DFT results

Task: estimate the r2SCAN meta-GGA result for the Ag-Zn-Sn compound Ag<sub>6</sub>ZnSn (Amm2).
Answer: optical dielectric constant (real part, 633 nm) -22 and ε<sub>2</sub> at 633 nm 13